Calculated properties

transition-state theory with Eckart tunneling on PBE0-D3(BJ)//ωB97X-D3(BJ) predicts that the homogeneous gas reaction in which Rh(CH₂CHCH₂)₃ and Zn(C₂H₅)₂ swap ligands to yield Rh(CH₂CHCH₂)₂(C₂H₅) and Zn(CH₂CHCH₂)(C₂H₅) (remark: not checked against measurements; part of the path wasn't followed, so the barrier may be higher; a lower saddle may exist) has a log10 k at 100 °C (high-pressure limit, k in cm³ molecule⁻¹ s⁻¹) of -21.8, a log10 k at 200 °C (high-pressure limit, k in cm³ molecule⁻¹ s⁻¹) of -20.7, a log10 k at 300 °C (high-pressure limit, k in cm³ molecule⁻¹ s⁻¹) of -20.0 and a log10 k at 400 °C (high-pressure limit, k in cm³ molecule⁻¹ s⁻¹) of -19.5.